According to HSE06 on r²SCAN+rVV10 geometries, aluminum- and fluorine-doped HfO2 in the nonpolar Pbcn o-phase (6.25% of cation sites and 3.12% of anion sites, respectively) (σ = 0, single SQS configuration, Hf30Al2O62F2) (remark: not checked against measurements) has a highest filled level relative to the polar Pca21 phase's (aligned at the anions) of -0.28 eV and a lowest empty level relative to the polar Pca21 phase's (aligned at the anions) of 0.01 eV.